DFT results

Within DFT-LDA, CuHg2GaS4 (Ama2, orthorhombic) (remark: doubtful: it includes the strain energy of another functional's geometry) is found to have an energy relative to the ordered I-4 structure of 15.02 meV/atom.

Within PBEsol+SOC, Mn5Ir (Cmmm) is found to have a computed E_gap of 0.00 eV.

BaCa3Zn2N2As2 (Pm, monoclinic) was studied in r2SCAN meta-GGA, where its directionally averaged hole effective mass (harmonic mean) equals 0.256 m_e and its median optical transition energy equals 4.139 eV.

Within r2SCAN meta-GGA, Cd4PbS3Te2 (Cm, monoclinic) is found to have a computed E_gap of 1.53 eV.